Calculated properties

| Compound | Symmetry | System | Functional | Remark | ρ(295 K) of a square wire, w = h = 5 nm [micro-ohm cm] | ρ(295 K) of a square wire, w = h = 10 nm [micro-ohm cm] | ρ(295 K) of a square wire, w = h = 20 nm [micro-ohm cm] |
|---|---|---|---|---|---|---|---|
| monoclinic CoGe | C2/m | (100) top surface, current along [010], single crystal with fully diffuse surfaces | r²SCAN + a Boltzmann size-effect model | not checked against measurements; its bulk resistivity comes from a calculation that missed its lab check | 10.9 | 8.50 | 7.29 |